Calculated properties

According to r²SCAN shifted to the HSE06 gap, K2NaBO3 [C2, #5] has a refractive index at 589 nm (at 35° from c) of 1.54, a refractive index at 589 nm (along b) of 1.58 and a refractive index at 589 nm (at 24° from a) of 1.58. According to r²SCAN+rVV10, Li2Pb3CeSe6 [C2/m, #12] has a nearest neighbours (Ce–Se) of 2.84 Å, a nearest neighbours (Li–Se) of 2.84 Å and a nearest neighbours (Pb–Se) of 3.01 Å.